Computed values

According to DFT-PBEsol, diffusion of the Co vacancy along the coincidence interface of Si-terminated CoSi2(111) with Ru(0001) (matched at 7:13 surface cells, rotated by 5.2°, Ru strained by 2% and 2%) (remark: the same calculation in r2SCAN missed its lab check; an idealized interface) has a point-defect segregation energy from bulk CoSi2 (negative if exothermic) of -0.47 eV.
At the RPBE+D4 level, diffusion of the Co self-interstitial along the coincidence interface of Si-terminated CoSi2(111) with two sheets of graphene (matched at 3:7 surface cells, rotated by 10.9°, graphene strained by 0.1% and 0.1%) (remark: the same calculation in r2SCAN missed its lab check; an idealized interface; not relaxed in its magnetic state; its dispersion energy is unsure) shows a point-defect segregation energy from bulk CoSi2 (negative if exothermic) of -0.16 eV.
According to DFT-PBEsol, diffusion of the Si self-interstitial along the Σ11 (113)[1-10] symmetric tilt grain boundary in fluorite CoSi2 (remark: not checked against measurements; the defect's lowest form includes an antisite, and might come apart) has a point-defect segregation energy from bulk CoSi2 (negative if exothermic) of -0.29 eV.
According to RPBE, diffusion of the Co self-interstitial along the coincidence interface of Si-terminated CoSi2(111) with N-terminated wurtzite AlN(000-1) (matched at 9:13 surface cells, rotated by 13.9°, AlN strained by 0.7% and 0.7%) (remark: the same calculation in r2SCAN missed its lab check; an idealized interface) has a point-defect segregation energy from bulk CoSi2 (negative if exothermic) of 0.14 eV.
At the RPBE level, diffusion of the Co vacancy along the coincidence interface of Si-terminated CoSi2(111) with β-Si3N4(0001) (matched at 4:1 surface cells, rotated by 0°, Si3N4 strained by -1.2% and -1.2%) (remark: the same calculation in r2SCAN missed its lab check; an idealized interface) shows a point-defect segregation energy from bulk CoSi2 (negative if exothermic) of -0.76 eV.